Calculated properties

Task: estimate the vdW-DF2 result for AsP₇ (space group #1).
Answer: mixing enthalpy (reference states: P and As, both in space group Cmce) 14.86 meV/atom